Compound & Symmetry & System & Functional & Remark & Surface energy [J/m2] \\
\hline
Y2ScAu2 & P4/mbm & (101) surface, 11.8 Å film & DFT-HSE06 & doubtful: it includes the strain energy of another functional's geometry & 1.19 \\
lanthanum iridium gallium germanide LaIr2GaGe & P4/nmm & (100) surface plane, 8.4 Å slab & rev-vdW-DF2 & doubtful: it includes the strain energy of another functional's geometry & 1.54 \\
intermetallic BaZn2Al & R3m & (11-20) surface plane, 6.5 Å slab & DFT-PBEsol & - & 0.74 \\
Rb3O4F & I4/mmm & (110) surface plane, 11.4 Å slab & OFR2 & doubtful: it includes the strain energy of another functional's geometry & 0.18 \\
intermetallic RhPdBi4 & P4/mmm & (101) surface plane, 3.9 Å slab & DFT-HSE06 & doubtful: it includes the strain energy of another functional's geometry & 0.45 \\
strontium yttrium selenide SrY4Se5 & C2/m & (100) surface plane, 11.8 Å slab & r2SCAN+SOC & doubtful: it includes the strain energy of another functional's geometry & 0.95 \\
MgCdSSe & Cm & (010) surface, 8.3 Å film & PET-OMAD-S (machine-learned potential) & - & 0.40 \\
lanthanum palladium germanide La3PdGe3 & Imm2 & (100) surface plane, 10.6 Å slab & DFT-r2SCAN & - & 0.97 \\
CuAsTe3 & Cmc21 & (010) surface, 9.3 Å film & DFT (LDA) & doubtful: it includes the strain energy of another functional's geometry & 0.34 \\
magnesium lead selenide Mg3Pb4Se7 & C2/m & (110) surface plane, 8.0 Å slab & DFT-PBEsol & - & 0.42 \\
intermetallic V2WMo2 & R-3m & (0001) surface plane, 4.4 Å slab & MACE-MPA-0 (machine-learned potential) & - & 3.18 \\
intermetallic ScHfNi & Pnma & (001) surface plane, 11.4 Å slab & mBEEF & doubtful: it includes the strain energy of another functional's geometry & 1.77 \\
intermetallic LiCaSn & P-6m2 & (11-20) surface plane, 4.9 Å slab & DFT-PBEsol & - & 0.75 \\
Sr3YZn4 & P4/mmm & (110) surface, 5.3 Å film & vdW-DF-C09 & doubtful: it includes the strain energy of another functional's geometry & 1.07 \\
Ni3Si4 & C2/m & (001) surface, 4.5 Å film & PET-OMat-S (machine-learned potential) & - & 1.47 \\
ScRu2Ga2 & P4/mbm & (100) surface, 14.1 Å film & r2SCAN+SOC & doubtful: it includes the strain energy of another functional's geometry & 2.13 \\
intermetallic Ti2NiAl3 & P6_3/mmc & (10-10) surface plane, 4.4 Å slab & MEAM (force field) & - & 1.82 \\
GaSb & I-4m2 & (100) surface, 13.6 Å film & DFT-HSE06 & doubtful: it includes the strain energy of another functional's geometry & 0.41 \\
PtCu6 & R-3m & (10-11) surface, 6.9 Å film & DFT-HSE06 & doubtful: it includes the strain energy of another functional's geometry & 1.45 \\
scandium hafnium nitride Sc2Hf3N4 & P-3m1 & (10-11) surface plane, 8.1 Å slab & DFT-HSE06 & doubtful: it includes the strain energy of another functional's geometry & 2.32 \\
PbCd2SeTe2 & Cm & (010) surface plane, 6.8 Å slab & PET-OMat-S+D3(BJ) (machine-learned potential) & - & 0.33 \\
cesium chromium selenide CsCrSe2 & R-3m & (11-20) surface plane, 3.9 Å slab & DFT-r2SCAN & - & 0.23 \\
TiGeO4 & C2/m & (100) surface plane, 14.0 Å slab & DFT-PBEsol & - & 1.24 \\
intermetallic La5IrGa2 & Pbam & (010) surface plane, 18.1 Å slab & SOGGA & doubtful: it includes the strain energy of another functional's geometry & 0.91 \\
intermetallic Nb6Mo5Rh & Immm & (001) surface plane, 6.8 Å slab & DFT-HSE06 & doubtful: it includes the strain energy of another functional's geometry & 3.25 \\
intermetallic HfPd5In4 & P4/mmm & (101) surface plane, 9.7 Å slab & vdW-DF3-opt1 & doubtful: it includes the strain energy of another functional's geometry & 1.53 \\
intermetallic TaNb2W8 & C2/m & (100) surface plane, 7.8 Å slab & DFT-PBEsol & - & 3.58 \\
intermetallic Ta3W2Mo2 & P-1 & (010) surface plane, 17.9 Å slab & DFT-PBEsol & doubtful: a label or description may not fit the structure that was computed & 3.53 \\
GeSiO4 & Cmmm & (010) surface, 15.3 Å film & PET-OMat-S (machine-learned potential) & - & 0.93 \\
magnesium tin phosphide MgSnP & R-3m & (0001) surface plane, 9.1 Å slab & DFT-r2SCAN & - & 0.34 \\
intermetallic Ti2PtCuAl2 & P-6m2 & (11-20) surface plane, 8.7 Å slab & PET-OMAD-S (machine-learned potential) & - & 1.85 \\
rubidium silver cobalt chloride Rb2AgCoCl6 & P-3m1 & (10-10) surface plane, 5.9 Å slab & DFT-HSE06 & - & 0.10 \\